First-principles data

We ran optB88-vdW//rev-vdW-DF2 on CH3OH adsorbed on Mo(321) precovered with 1.8 acac per nm² (1.67 nm² cell, acac: acetylacetonate) (remark: the same calculation in rev-vdW-DF2 missed its lab check on clean surfaces; the layer has a lower arrangement that the search missed) and found that its binding energy to the surface (negative if bound) is -1.12 eV.
When N2H4 adsorbed on Rh(211) precovered with 1.7 (EtCp) per nm² (1.78 nm² cell) is calculated with RPBE//rev-vdW-DF2 (remark: the same calculation in rev-vdW-DF2 missed its lab check on clean surfaces), the binding energy to the surface (negative if bound) is -0.57 eV.
When Ru(EtCp)2 adsorbed on Al-terminated RuAl(100) precovered with 22.3 Ru per nm² (1.61 nm² cell) is calculated with rev-vdW-DF2 (remark: this method missed its lab check on clean surfaces; an adsorbate's ring lies on the surface, and has nearly left its metal; it may split as it lands; the search may have missed a lower arrangement of the layer), the binding energy to the surface (negative if bound) is -5.35 eV.
We ran optB88-vdW//rev-vdW-DF2 on CHCOH on the (100) surface of iridium (remark: the same calculation in rev-vdW-DF2 missed its lab check) and found that its binding energy to the surface (negative if bound) is -4.24 eV and its energy of formation from CH4(g), H2O(g) and H2(g) is 1.19 eV.